BaLa4Al5 (space group P4/mmm, No. 123)
functional: DFT (r2SCAN)
L*: 82
a* value: 0.00
CIELAB yellow-blue coordinate b*: -4
CIE 1976 a,b chroma: 4

Ba2PdS3 (space group Immm, No. 71)
functional: r2SCAN+rVV10
L*: 52
a* value: -1
CIELAB yellow-blue coordinate b*: -2
CIE 1976 a,b chroma: 3

LaPd3Ga2 (space group P6/mmm, No. 191)
functional: DFT (r2SCAN)
L*: 80
a* value: -2
CIELAB yellow-blue coordinate b*: 14
CIE 1976 a,b chroma: 14

Ba4AgZr3O12 (space group Im-3m)
functional: DFT (r2SCAN)
L*: 36
a* value: 19
CIELAB yellow-blue coordinate b*: -9
CIE 1976 a,b chroma: 20

Sr3In9Ga2 (space group Immm, No. 71)
functional: DFT (r2SCAN)
L*: 84
a* value: 0.00
CIELAB yellow-blue coordinate b*: -2
CIE 1976 a,b chroma: 3

Mg5Rh2AgBi2 (space group P4/mbm)
functional: DFT (r2SCAN)
L*: 85
a* value: -1
CIELAB yellow-blue coordinate b*: 3
CIE 1976 a,b chroma: 3

Sr2Mg6Si3 (space group P-62m, No. 189)
functional: DFT (r2SCAN)
L*: 76
a* value: -4
CIELAB yellow-blue coordinate b*: -2
CIE 1976 a,b chroma: 5

ScZn4Ga2 (space group Cmmm, No. 65)
functional: DFT (r2SCAN)
L*: 83
a* value: -1
CIELAB yellow-blue coordinate b*: 0.00
CIE 1976 a,b chroma: 1

ThMn2Ge2 (space group I4/mmm, No. 139)
functional: DFT (r2SCAN)
L*: 76
a* value: -1
CIELAB yellow-blue coordinate b*: 4
CIE 1976 a,b chroma: 4

ordered LiMg0.25Cd0.75 (space group P-4m2, No. 115)
functional: DFT (r2SCAN)
L*: 84
a* value: 21
CIELAB yellow-blue coordinate b*: 26
CIE 1976 a,b chroma: 33

La8P3OS4 (space group R-3m)
functional: r2SCAN+rVV10
L*: 44
a* value: -10
CIELAB yellow-blue coordinate b*: -20
CIE 1976 a,b chroma: 22

BaNi6Ga12 (space group R-3m, No. 166)
functional: DFT (r2SCAN)
L*: 81
a* value: 1
CIELAB yellow-blue coordinate b*: 3
CIE 1976 a,b chroma: 3